When Ba2CaMgCd2P2As2 (Cm) is calculated with MS0, the average volume per atom is 26.4 Å³/atom. When the neutral copper vacancy (VCu) in PdCu₂ (#139) (27-atom simulation cell, Pd-rich chemical potentials) is calculated with MACE-MPA-0 (machine-learned potential), the formation energy is 0.90 eV.